MoReP$_2$Cl$_2$ (space group Cm, monoclinic), (100)-plane biaxial strain: -4.5%, cell clamped out of plane
functional: DFT (PBE)
N(E) within ~0.2 eV of E$_F$: 0.461 states/eV per atom

Hf$_2$CSi (space group Pmmn, orthorhombic), under an applied pressure of 3 GPa
functional: r2SCAN+SOC
N(E) within ~0.2 eV of E$_F$: 0.212 states/eV per atom

Ni2GeSi (space group Pmc21), +4.5% shear strain between [010] and [001]
functional: DFT (PBEsol)
N(E) within ~0.2 eV of E$_F$: 0.308 states/eV per atom

β-lithium aluminide
functional: rev-vdW-DF2
N(E) within ~0.2 eV of E$_F$: 0.166 states/eV per atom
mean carrier speed at the Fermi energy: 5.425 10⁵ m/s

Ni$_2$PtPd (space group C2/m, monoclinic)
functional: DFT (PBE)
N(E) within ~0.2 eV of E$_F$: 1.430 states/eV per atom
mean carrier speed at the Fermi energy: 2.637 10⁵ m/s
spin polarisation near the Fermi level: -68.73 %
maximum local spin moment: 0.814 μB

Hg$_2$PCl (space group R3m, rhombohedral)
functional: optB88-vdW
N(E) within ~0.2 eV of E$_F$: 0.156 states/eV per atom
mean carrier speed at the Fermi energy: 3.780 10⁵ m/s

CsKCr$_4$As$_4$ (space group C2/m, monoclinic), under an applied pressure of 1 GPa
functional: LAK
N(E) within ~0.2 eV of E$_F$: 0.337 states/eV per atom

HfZr$_4$N$_5$ (space group R$\bar{3}$m, rhombohedral)
functional: WC
N(E) within ~0.2 eV of E$_F$: 0.351 states/eV per atom

palladium(II) sulfide (space group Fm$\bar{3}$m, cubic)
functional: DFT (PBE)
N(E) within ~0.2 eV of E$_F$: 0.582 states/eV per atom
mean carrier speed at the Fermi energy: 8.631 10⁵ m/s
G$_{Hill}$: 32.00 GPa
modulus of elasticity (Hill average): 88.45 GPa
total energy with respect to the P42/m structure: 218.9 meV per atom
isotropic Poisson ratio (VRH): 0.382

Ba$_2$TiTaO$_6$ (space group P4/mmm, tetragonal), biaxial ε$_∥$ = -2%, (100) plane
functional: DFT (PBEsol)
N(E) within ~0.2 eV of E$_F$: 0.214 states/eV per atom

hafnium mononitride (space group P6$_3$/mmc, hexagonal), initial structure: P63/mmc
functional: r2SCAN meta-GGA
N(E) within ~0.2 eV of E$_F$: 0.236 states/eV per atom
mean carrier speed at the Fermi energy: 7.325 10⁵ m/s

CoPtSi$_2$ (space group P2$_1$, monoclinic), in the unit cell of CoNiSi$_2$
functional: DFT (PBE)
N(E) within ~0.2 eV of E$_F$: 0.347 states/eV per atom